Calculated properties

| formula | theory | remark | log10 of the reaction probability per collision (100 °C, doublet path, high-pressure limit) | log10 of the reaction probability per collision (200 °C, doublet path, high-pressure limit) | log10 of the reaction probability per collision (300 °C, doublet path, high-pressure limit) | log10 of the reaction probability per collision (400 °C, doublet path, high-pressure limit) |
|---|---|---|---|---|---|---|
| abstraction RhCl3(g) + GeH3(g) → RhCl2(g) + GeH3Cl(g) | transition-state theory with Eckart tunneling on ωB97M-V//ωB97X-D3(BJ) | not checked against measurements; in ωB97M-V at 300 °C it's limited by collisions, so only an upper bound; a ground state's spin is unsure; needs a change of spin, so may be far slower; overstated, as the saddle lies below the reactants | 0.0 | 0.0 | 0.0 | 0.0 |